At the r²SCAN level, the (112) surface of Ag6ZnGa [P4/mmm] (remark: on (112), next to Ag and Ga) shows a DFT-r2SCAN reaction barrier for O$_2$ dissociation from the adsorbed molecular precursor of 0.10 eV, a r2SCAN saddle-point energy for O$_2$ dissociation of -0.867 eV and a final-state energy for O$_2$ dissociation onto adjacent sites (r2SCAN) of -2.99 eV.